Calculated properties

B1 silver(I) bromide, biaxially strained by +1% in the (111) plane, cell otherwise fixed; r2SCAN; energy relative to the unstrained cell: 1.223 meV/atom; mean in-plane stress, positive in tension: 0.882 GPa
rhombohedral LuFeCrO4 (R3m, no. 160), +1.2% [0001] uniaxial strain; CHGNet 0.3.0 (machine-learned potential); energy relative to the unstrained cell: 0.828 meV/atom; uniaxial stress, positive in tension: 1.728 GPa
tetragonal RuNiAl4 (I4/mmm, no. 139), biaxially strained by -1.5% in the (001) plane, cell otherwise fixed; PET-OMat-S (machine-learned potential); energy relative to the unstrained cell: 6.566 meV/atom; mean in-plane stress, positive in tension: -4.467 GPa
cubic SrPbCrNbO6 (F-43m, no. 216), biaxially strained by -2.25% in the (001) plane, cell otherwise fixed; PET-OMat-S (machine-learned potential); energy relative to the unstrained cell: 16.95 meV/atom; mean in-plane stress, positive in tension: -9.955 GPa
monoclinic ordered Ge0.5Si0.5O2 (C2, no. 5), (001) biaxial strain, ε = -1%; LDA; energy relative to the unstrained cell: 0.631 meV/atom; mean in-plane stress, positive in tension: -0.759 GPa
orthorhombic vanadia (V2O5) (Pmmn, no. 59), -1% [100] uniaxial strain; PET-OMAD-S (machine-learned potential) (remark: doubtful: it relaxed to a cell whose proportions differ from the given one's by over 8%); energy relative to the unstrained cell: 0.700 meV/atom; uniaxial stress, positive in tension: -1.658 GPa
orthorhombic YBa2Cu3O7, +3% [100] uniaxial strain; MACE-MPA-0 (machine-learned potential); energy relative to the unstrained cell: 5.498 meV/atom; uniaxial stress, positive in tension: 4.237 GPa
orthorhombic NbWTi2O8 (Imm2, no. 44), +2% [010] uniaxial strain; PET-MAD-S 1.6 (machine-learned potential); energy relative to the unstrained cell: 5.593 meV/atom; uniaxial stress, positive in tension: 8.056 GPa
orthorhombic InGa2AlP4 (Amm2, no. 38), (100) biaxial strain, ε = -2%; GFN1-xTB (tight binding); energy relative to the unstrained cell: 7.898 meV/atom; mean in-plane stress, positive in tension: -2.810 GPa
hexagonal-diamond germanium (P63/mmc, no. 194), (0001) biaxial strain, ε = +2.4%; PBEsol; energy relative to the unstrained cell: 12.64 meV/atom; mean in-plane stress, positive in tension: 3.609 GPa
pyrite-type CdS2 (Pa-3), +3% uniaxial strain along [111], other dimensions held; PBEsol; energy relative to the unstrained cell: 5.249 meV/atom; uniaxial stress, positive in tension: 2.933 GPa
rhombohedral Si3C (R3m, no. 160), -3% [1-100] uniaxial strain; Tersoff (force field); energy relative to the unstrained cell: 6.355 meV/atom; uniaxial stress, positive in tension: -4.698 GPa
trigonal Ta2W3C2N3 (P3m1, no. 156), (0001) biaxial strain, ε = +0.5%; PET-OMAD-S (machine-learned potential); energy relative to the unstrained cell: 1.118 meV/atom; mean in-plane stress, positive in tension: 3.408 GPa
trigonal Sc2Ge2Te5 (P-3m1, no. 164), (0001) biaxial strain, ε = -2.25%; rev-vdW-DF2; energy relative to the unstrained cell: 8.161 meV/atom; mean in-plane stress, positive in tension: -2.051 GPa
Ag2Cu3Al5 (C2/m), +4.5% shear strain between [001] and [010]; PET-OMAD-S (machine-learned potential); energy relative to the unstrained cell: 4.978 meV/atom; shear stress: 2.349 GPa
tetragonal BST 50/50 (BaSrTi2O6) (P4/mmm, no. 123), +0.5% [001] uniaxial strain; PBEsol; energy relative to the unstrained cell: 0.234 meV/atom; uniaxial stress, positive in tension: 1.372 GPa
YInGa4Al2N8 (Pm), -2.4% uniaxial strain along [100]; PET-MAD-S 1.6 (machine-learned potential); energy relative to the unstrained cell: 5.216 meV/atom; uniaxial stress, positive in tension: -5.530 GPa
GeSb2Se2Te2, 2D slab, uniaxially strained in-plane by +1%, normal to a shortest lattice vector; rVV10; energy relative to the unstrained cell: 0.503 meV/atom; uniaxial stress, positive in tension: 0.746 N/m
cubic diamond (carbon), (111) biaxial strain, ε = +1%; PBEsol; energy relative to the unstrained cell: 4.239 meV/atom; mean in-plane stress, positive in tension: 12.20 GPa
In3P2Sb (P3m1), +2% biaxial strain in the (0001) plane; LDA; energy relative to the unstrained cell: 8.147 meV/atom; mean in-plane stress, positive in tension: 2.274 GPa
orthorhombic Ti8CN3 (C222, no. 21), (001) biaxial strain, ε = +2.4%; GFN1-xTB (tight binding); energy relative to the unstrained cell: 11.88 meV/atom; mean in-plane stress, positive in tension: 6.103 GPa
trigonal WTiCN (P-3m1, no. 164), (0001) biaxial strain, ε = -1.5%; WC (remark: doubtful: it includes the strain energy of another functional's geometry); energy relative to the unstrained cell: 11.05 meV/atom
InNbO2Te2 (P21), +1% uniaxial strain along [001]; PBEsol; energy relative to the unstrained cell: 0.307 meV/atom; uniaxial stress, positive in tension: 0.629 GPa
monoclinic SnGe2Si3N8 (Pm, no. 6), -1% [001] uniaxial strain; PET-OMat-S (machine-learned potential); energy relative to the unstrained cell: 0.870 meV/atom; uniaxial stress, positive in tension: -2.228 GPa